First-principles data

Formula  Case  Functional  Calculated VBM–CBM gap [eV]  experimental value
4H-SiC(101̄0) surface  5.3-Å-thick slab passivated with hydrogen  HSE06@PBE  4.2  bulk SiC (4H, P63mc): band gap 3.23 eV (300 K)